Computed values

Q: What does rev-vdW-DF2//r2SCAN+rVV10 give for the reaction [C4H7O2]* + HfCl4 → Cl* + [C4H7O2]HfCl3* at a full inhibitor layer of butanoic acid (bound by nPrCOOH + OH* → C4H7O2* + H2O; 5.0 per nm²) on a-HfO2 slab with 6.7 surface OH per nm² (A = 1.19 nm² per cell) (remark: not checked against measurements; in the adsorbed product the ligand only bridges to the surface; one patch of a glass that a learned potential made)?
A: The ΔE, separated reactants → adsorbed products is 0.07 eV.